Simulation summary

Formula	Space group	Theory	Remark	Result
La2LiZnSi2	P-6m2, #187	MS2	-	theoretical band gap 0.00 eV
Cd2Hg2ZnS5	Imm2, #44	GGA-PBEsol	-	theoretical smallest direct gap 0.352 eV
Ti4Ni4In2SbAs	I-4, #82	LDA	doubtful: it includes the strain energy of another functional's geometry	formation energy -0.54 eV per atom
Ba2Mg2As2O	I4/mmm	HSE06	-	electron effective mass 0.22 electron masses